When AuInS2 (space group P3m1) is calculated with MACE-MPA-0 (machine-learned potential), the formation enthalpy is -0.24 eV per atom.
We ran r²SCAN on Ni3Fe (space group Fm-3m) (remark: doubtful: it includes the strain energy of another functional's geometry) and found that its formation enthalpy is 0.01 eV per atom.
When RbSbCrO4 (space group R-3) is calculated with PBE+U, the formation enthalpy is -1.98 eV per atom.
When Sc2Ga2AlN5 (space group I4mm) is calculated with GGA-PBE, the formation enthalpy is -0.95 eV per atom.
When W2Mo2S7Se (space group P3m1) is calculated with SevenNet-l3i5+D3(BJ) (machine-learned potential), the formation enthalpy is -0.93 eV per atom.
When LiBe2SnGe (space group P4/nmm) is calculated with GGA-PBE, the formation enthalpy is 0.09 eV per atom.
We ran GGA-PBE on MoCo2Ge (space group Fm-3m) (remark: doubtful) and found that its formation enthalpy is 0.07 eV per atom.
We ran GGA-PBE on SiNbTa2O8 (space group P-4m2) and found that its formation enthalpy is -2.20 eV per atom.
We ran WC on ScTaO4 (space group P-4m2) (remark: doubtful: it includes the strain energy of another functional's geometry) and found that its formation enthalpy is -3.24 eV per atom.
When BSbO4 (space group I-4) is calculated with WC, the formation enthalpy is -1.66 eV per atom.
We ran PET-OMat-S+D3(BJ) (machine-learned potential) on YSc2InN4 (space group Pmm2) and found that its formation enthalpy is -1.47 eV per atom.
When Ag2CoF4 (space group Pbam) is calculated with PBE+U, the formation enthalpy is -1.70 eV per atom.
We ran LAK on Ir2PtPdSi4 (space group Pm) and found that its formation enthalpy is -0.64 eV per atom.
When Bi2InGaO6 (space group P-6m2) is calculated with GGA-PBE, the formation enthalpy is -1.39 eV per atom.
We ran DFT-LDA on LiBaP (space group P-62m) and found that its formation enthalpy is -0.91 eV per atom.
We ran MACE-MPA-0 (machine-learned potential) on YNiC2 (space group Amm2) and found that its formation enthalpy is -0.40 eV per atom.
When TiNbCN (space group R3m) is calculated with SevenNet-l3i5 (machine-learned potential), the formation enthalpy is -1.06 eV per atom.
We ran DFT-LDA on ordered ZnS0.5Se0.5 (space group Cm) (remark: doubtful: it includes the strain energy of another functional's geometry) and found that its formation enthalpy is -0.68 eV per atom.
We ran GGA-PBE on cubic CaZrO3 (space group Pm-3m) (started as Cmmm) and found that its formation enthalpy is -3.15 eV per atom. Measurements on CaZrO3 (perovskite, Pnma) find a formation enthalpy of -1766.9 kJ/mol (298.15 K).
We ran SevenNet-0 (machine-learned potential) on Sb2Sn2O7 (space group Fd-3m) and found that its formation enthalpy is -1.40 eV per atom.
When ordered MoAs0.5P0.5 (space group P-6m2) is calculated with GGA-PBE (remark: doubtful: it includes the strain energy of another functional's geometry), the formation enthalpy is -0.45 eV per atom.
When Al3PAsSb (space group P3m1) is calculated with LAK, the formation enthalpy is -0.45 eV per atom.
We ran SevenNet-0 (machine-learned potential) on CoZrP2 (space group P4/nmm) and found that its formation enthalpy is -0.99 eV per atom.
When TaSi3C2Ge2 (space group P3m1) is calculated with DFT-LDA (remark: doubtful: it includes the strain energy of another functional's geometry), the formation enthalpy is 0.14 eV per atom.
When ordered WGe0.5Si1.5 (space group Aem2) is calculated with PET-OMAD-S (machine-learned potential), the formation enthalpy is -0.33 eV per atom.
We ran SevenNet-0 (machine-learned potential) on NaAgO (space group I4/mmm) and found that its formation enthalpy is -0.84 eV per atom.
When ordered Nb0.8Ta0.2N (space group C2/m) is calculated with r²SCAN (remark: doubtful: it includes the strain energy of another functional's geometry), the formation enthalpy is -1.11 eV per atom.
When GaAlInP3 (space group Cm) is calculated with r²SCAN, the formation enthalpy is -0.52 eV per atom.
We ran LAK on CSi5 (space group I-4m2) (remark: doubtful: it includes the strain energy of another functional's geometry) and found that its formation enthalpy is 0.26 eV per atom.
We ran SevenNet-0+D3(BJ) (machine-learned potential) on Mg5S4Se (space group Imm2) and found that its formation enthalpy is -1.44 eV per atom.
When WTiGe2 (space group Pmm2) is calculated with GGA-PBEsol, the formation enthalpy is -0.20 eV per atom.
We ran SCAN on HfSi2 (space group I4/mmm) and found that its formation enthalpy is -0.26 eV per atom.